Q: What does r²SCAN molecular dynamics give for the recoil ejection of SiCl from the surface of Si(100)-(2×1), with one Cl on each dimer atom (kick along the outward normal to the group SiCl as a whole, which has 3 Si-Si bonds to the surface and whose Si lies 1.94 Å below the highest atom, 1.18 nm² cell at 0 K, one trajectory after a recoil of 9.525 eV)?
A: The kinetic energy of the SiCl along the normal (at 120.16 fs) is 0.83 eV and the kinetic energy of the SiCl along the normal (at 153.35 fs) is 0.59 eV.